{"compound": "LiAuGa", "space_group": "P-6m2", "method": "r²SCAN", "elastic shear modulus [GPa]": 23, "modulus of elasticity in tension [GPa]": 63}